Computed values

DFT-HSE06 run on Ag2SnGeS4 [Pmn21], Ge_Sn finished: ε(2−/0) − E_v = 1.87 eV, E_c − ε(2−/0) = 0.32 eV